Calculated properties

* cubic ScPt(110) grown on zircon-type ZrSiO₄(110): r2SCAN+rVV10 shortest distance across the interface 2.04 Å, interface dipole (ID) -0.70 eV
* monoclinic TaSb₂(101̄) grown on trigonal GeO₂(101̄1): r2SCAN+rVV10 shortest distance across the interface 1.99 Å
* Im-3m W(111) on P-3m1 AgScSe2(0001): r2SCAN+rVV10 shortest distance across the interface 2.75 Å, interface dipole (ID) 1.14 eV
* cubic MgAu(111) grown on trigonal Pr₂O₂S(0001): r2SCAN+rVV10 shortest distance across the interface 2.03 Å, interface dipole (ID) 0.77 eV